When Y3BS6 [Cmc21] is calculated with DFT-r2SCAN, the yttrium 4d occupation number per atom is 1.7, the boron 2p occupation number per atom is 2.2, the sulfur 3p occupation number per atom is 4.7 and the centre of gravity of the occupied S 3p states with respect to the top of the valence band is -2.18 eV.
We ran DFT-r2SCAN on Ni$_9$MnZr$_2$ [P4/mmm] and found that its zirconium 4d occupation number per atom is 3.3, its occupied Zr 4d band center relative to the Fermi level is -3.18 eV, its manganese 3d occupation number per atom is 5.6, its occupied Mn 3d band center relative to the Fermi level is -2.68 eV, its nickel 3d occupation number per atom is 8.8 and its occupied Ni 3d band center relative to the Fermi level is -2.06 eV.
We ran r²SCAN+rVV10 on NH$_4$HCO$_2$ [Pc] and found that its nitrogen 2p occupation number per atom is 4.3 and its centre of gravity of the occupied N 2p states with respect to the top of the valence band is -6.54 eV.
We ran DFT-r2SCAN on Ni$_2$SrAsP [I4mm] and found that its nickel 3d occupation number per atom is 8.9, its occupied Ni 3d band center relative to the Fermi level is -2.34 eV, its arsenic 4s occupation number per atom is 1.7, its occupied As 4s band center relative to the Fermi level is -11.74 eV, its arsenic 4p occupation number per atom is 4.1 and its occupied As 4p band center relative to the Fermi level is -3.85 eV.
We ran DFT-r2SCAN on AlGa$_8$Y$_2$ [P4/mmm] and found that its aluminum 3p occupation number per atom is 2.1 and its occupied Al 3p band center relative to the Fermi level is -5.33 eV.
We ran DFT-r2SCAN on U$_3$CeTl$_2$O$_{12}$ [R$\bar{3}$m] and found that its thallium 6s occupation number per atom is 1.9, its centre of gravity of the occupied Tl 6s states with respect to the top of the valence band is -2.89 eV, its thallium 6p occupation number per atom is 0.4, its centre of gravity of the occupied Tl 6p states with respect to the top of the valence band is -2.12 eV, its cerium 5d occupation number per atom is 1.3 and its centre of gravity of the occupied Ce 5d states with respect to the top of the valence band is -2.71 eV.
We ran DFT-r2SCAN on NbRhAs [Pnma] and found that its arsenic 4p occupation number per atom is 3.5 and its occupied As 4p band center relative to the Fermi level is -5.48 eV.
We ran r²SCAN+U on CuTlF$_5$ [C2/c] and found that its fluorine 2p occupation number per atom is 5.6 and its centre of gravity of the occupied F 2p states with respect to the top of the valence band is -2.77 eV.
When CuAuGa2S4 [I-4] is calculated with DFT-r2SCAN, the copper 3d occupation number per atom is 9.8, the centre of gravity of the occupied Cu 3d states with respect to the top of the valence band is -1.63 eV, the gold 5d occupation number per atom is 9.7, the centre of gravity of the occupied Au 5d states with respect to the top of the valence band is -3.30 eV, the gallium 4s occupation number per atom is 1.0 and the centre of gravity of the occupied Ga 4s states with respect to the top of the valence band is -8.56 eV.
When Ta$_2$HfN [P4/nmm] is calculated with DFT-r2SCAN, the hafnium 5d occupation number per atom is 2.6, the occupied Hf 5d band center relative to the Fermi level is -3.71 eV, the tantalum 5d occupation number per atom is 3.9, the occupied Ta 5d band center relative to the Fermi level is -1.98 eV, the nitrogen 2p occupation number per atom is 4.1 and the occupied N 2p band center relative to the Fermi level is -5.77 eV.
When β-diplatinum silicide is calculated with DFT-r2SCAN, the platinum 5d occupation number per atom is 9.0, the occupied Pt 5d band center relative to the Fermi level is -3.91 eV, the silicon 3p occupation number per atom is 2.8 and the occupied Si 3p band center relative to the Fermi level is -5.29 eV.
We ran r²SCAN+rVV10 on PaMnTlSe$_4$ [P2$_1$/m] and found that its protactinium 5f occupation number per atom is 1.7, its centre of gravity of the occupied Pa 5f states with respect to the top of the valence band is -1.70 eV, its selenium 4p occupation number per atom is 4.5 and its centre of gravity of the occupied Se 4p states with respect to the top of the valence band is -2.76 eV.
We ran DFT-r2SCAN on hafnium dodecaboride (HfB$_{12}$) [Fm$\bar{3}$m] and found that its hafnium 5d occupation number per atom is 2.6, its occupied Hf 5d band center relative to the Fermi level is -4.61 eV, its boron 2p occupation number per atom is 2.4 and its occupied B 2p band center relative to the Fermi level is -5.91 eV.
We ran DFT-r2SCAN on Li2Au5Cd [I4/mmm] and found that its gold 5d occupation number per atom is 9.8, its occupied Au 5d band center relative to the Fermi level is -4.55 eV, its cadmium 4d occupation number per atom is 10 and its occupied Cd 4d band center relative to the Fermi level is -9.43 eV.
When In$_3$IrBa$_3$ [C2/m] is calculated with DFT-r2SCAN, the barium 5p occupation number per atom is 5.9, the occupied Ba 5p band center relative to the Fermi level is -13.99 eV, the iridium 5d occupation number per atom is 8.4, the occupied Ir 5d band center relative to the Fermi level is -1.96 eV, the indium 5s occupation number per atom is 1.5 and the occupied In 5s band center relative to the Fermi level is -5.22 eV.
When CrFe3As4 [Pm] is calculated with DFT-r2SCAN, the arsenic 4p occupation number per atom is 3.7 and the occupied As 4p band center relative to the Fermi level is -4.15 eV.
When SrSc2Pd3 [P4/mmm] is calculated with DFT-r2SCAN, the scandium 3d occupation number per atom is 1.7, the occupied Sc 3d band center relative to the Fermi level is -2.44 eV, the palladium 4d occupation number per atom is 9.4 and the occupied Pd 4d band center relative to the Fermi level is -3.37 eV.
We ran DFT-r2SCAN on Ni$_2$Zr$_2$Si$_3$ [Cmcm] and found that its zirconium 4d occupation number per atom is 3.3, its occupied Zr 4d band center relative to the Fermi level is -3.03 eV, its nickel 3d occupation number per atom is 8.9, its occupied Ni 3d band center relative to the Fermi level is -2.53 eV, its silicon 3p occupation number per atom is 3.0 and its occupied Si 3p band center relative to the Fermi level is -4.25 eV.
We ran r²SCAN+rVV10 on La$_2$SiO$_4$I$_2$ [P$\bar{1}$] and found that its oxygen 2p occupation number per atom is 4.9, its centre of gravity of the occupied O 2p states with respect to the top of the valence band is -3.60 eV, its iodine 5p occupation number per atom is 5.3 and its centre of gravity of the occupied I 5p states with respect to the top of the valence band is -0.97 eV.
We ran DFT-r2SCAN on CmBN2 [R-3c] and found that its number of electrons in occupied 6d states per curium atom is 1.4, its ε_6d − E$_{VBM}$ (Cm, occupied states) is -2.69 eV, its number of electrons in occupied 5f states per curium atom is 7.1, its ε_5f − E$_{VBM}$ (Cm, occupied states) is -1.63 eV, its boron 2p occupation number per atom is 1.3 and its centre of gravity of the occupied B 2p states with respect to the top of the valence band is -4.27 eV.
We ran r²SCAN+rVV10 on Bi$_3$Zn$_2$Sr$_2$ [Cmcm] and found that its zinc 3d occupation number per atom is 10, its occupied Zn 3d band center relative to the Fermi level is -7.85 eV, its bismuth 6s occupation number per atom is 1.9, its occupied Bi 6s band center relative to the Fermi level is -11.16 eV, its bismuth 6p occupation number per atom is 4.3 and its occupied Bi 6p band center relative to the Fermi level is -2.58 eV.
When BiSr$_2$PoO$_6$ [P2$_1$/c] is calculated with DFT-r2SCAN, the oxygen 2p occupation number per atom is 5.1 and the occupied O 2p band center relative to the Fermi level is -3.02 eV.
When GdEuSe$_2$ [R$\bar{3}$m] is calculated with r²SCAN+rVV10, the europium 5d occupation number per atom is 1.6, the europium 4f occupation number per atom is 6.9, the occupied Eu 4f band center relative to the Fermi level is -0.64 eV, the gadolinium 5d occupation number per atom is 2.1, the gadolinium 4f occupation number per atom is 7.1 and the occupied Gd 4f band center relative to the Fermi level is -6.32 eV.
We ran DFT-r2SCAN on ScW2Mo8 [C2/m] and found that its scandium 3d occupation number per atom is 1.9, its occupied Sc 3d band center relative to the Fermi level is -1.64 eV, its tungsten 5d occupation number per atom is 4.8, its occupied W 5d band center relative to the Fermi level is -2.94 eV, its molybdenum 4d occupation number per atom is 5.2 and its occupied Mo 4d band center relative to the Fermi level is -2.57 eV.
When C12H4Cl4O2 [P-1] is calculated with r²SCAN+rVV10, the chlorine 3p occupation number per atom is 5.0 and the centre of gravity of the occupied Cl 3p states with respect to the top of the valence band is -3.18 eV.
When Al$_3$RhZr$_3$Ge$_2$ [P$\bar{6}$2m] is calculated with DFT-r2SCAN, the germanium 4s occupation number per atom is 1.2, the occupied Ge 4s band center relative to the Fermi level is -9.88 eV, the germanium 4p occupation number per atom is 3.0 and the occupied Ge 4p band center relative to the Fermi level is -3.87 eV.
When Pt$_2$RhFe [P4/mmm] is calculated with DFT-r2SCAN, the iron 3d occupation number per atom is 6.4, the occupied Fe 3d band center relative to the Fermi level is -3.99 eV, the rhodium 4d occupation number per atom is 8.3, the occupied Rh 4d band center relative to the Fermi level is -2.69 eV, the platinum 5d occupation number per atom is 8.9 and the occupied Pt 5d band center relative to the Fermi level is -3.82 eV.
We ran DFT-r2SCAN on ZnPdSrSb$_2$ [P4/nmm] and found that its antimony 5p occupation number per atom is 4.1 and its occupied Sb 5p band center relative to the Fermi level is -3.45 eV.
We ran DFT-r2SCAN on Au$_5$CuSi [P4/mmm] and found that its copper 3d occupation number per atom is 9.8, its occupied Cu 3d band center relative to the Fermi level is -2.17 eV, its gold 5d occupation number per atom is 9.7, its occupied Au 5d band center relative to the Fermi level is -4.95 eV, its silicon 3p occupation number per atom is 3.1 and its occupied Si 3p band center relative to the Fermi level is -4.96 eV.
When C5H13ClN2O2S [P21/m] is calculated with r²SCAN+rVV10, the carbon 2p occupation number per atom is 3.0, the centre of gravity of the occupied C 2p states with respect to the top of the valence band is -5.04 eV, the hydrogen 1s occupation number per atom is 0.6, the centre of gravity of the occupied H 1s states with respect to the top of the valence band is -5.35 eV, the oxygen 2p occupation number per atom is 4.8 and the centre of gravity of the occupied O 2p states with respect to the top of the valence band is -3.22 eV.
When Cs2S3 [Cmc21] is calculated with r²SCAN+rVV10, the cesium 5p occupation number per atom is 6.0, the centre of gravity of the occupied Cs 5p states with respect to the top of the valence band is -8.45 eV, the sulfur 3p occupation number per atom is 4.6 and the centre of gravity of the occupied S 3p states with respect to the top of the valence band is -2.74 eV.
When Sn$_6$MgLa [P4/mmm] is calculated with DFT-r2SCAN, the lanthanum 5d occupation number per atom is 2.3, the occupied La 5d band center relative to the Fermi level is -2.48 eV, the lanthanum 4f occupation number per atom is 0.2, the occupied La 4f band center relative to the Fermi level is -1.27 eV, the tin 5s occupation number per atom is 1.6 and the occupied Sn 5s band center relative to the Fermi level is -6.85 eV.